DFT results

| formula | space group | case | theory | volume [Å³/atom] |
|---|---|---|---|---|
| NiCu5 | Cmmm, no. 65 | P = 10 GPa | MEAM (force field) | 11.0 |